product complex for the gas-phase protonolysis reaction AlHF2 + H2 → AlH2F + HF, singlet state; ωB97X-D3(BJ); r_Al–F (bond cleaved in the reaction): 2.07 Å; Al-F Mayer bond order (bond broken by the reaction): 0.34; length of the hydrogen–hydrogen bond that breaks during the reaction: 3.19 Å; Mayer bond index of the scissile H–H bond: 0.00; Al–H distance (bond formed in the reaction): 1.58 Å; Mayer bond order of the Al–H bond formed in the reaction: 0.96
the gas-phase protolysis AlF3 + HBr → AlBrF2 + HF; ωB97X-D3(BJ); Al–F interatomic distance for the bond that reacts in the first reactant: 1.64 Å; Mayer bond order of the reacting Al-F bond in the first reactant: 1.15; q(Al) (Hirshfeld, reactant 1): 0.86 e; length of the reacting H–Br bond in the second reactant: 1.42 Å; Mayer bond order in reactant 2 of the H–Br bond involved in the reaction: 0.99
vapor-phase ligand metathesis of AlF3 with In(CH3)3 giving Al(CH3)F2 and In(CH3)2F; ωB97X-D3(BJ); Al–F interatomic distance for the bond that reacts in the first reactant: 1.64 Å; Mayer bond order of the reacting Al-F bond in the first reactant: 1.15; q(Al) (Hirshfeld, reactant 1): 0.86 e; length of the reacting In–C bond in the second reactant: 2.15 Å; Mayer bond order in reactant 2 of the In–C bond involved in the reaction: 1.03; Hirshfeld charge on In in the second reactant: 0.60 e